Calculated properties

Si, defect pair of a substitutional Ge atom and a substitutional N atom, net spin 1 μB at charge 0 and 0 μB at charge -1; HSE06; mass-weighted displacement ΔQ between the charge states (0/-1): 2.97 amu^½ Å; largest displacement of an atom between the charge states (0/-1): 0.30 Å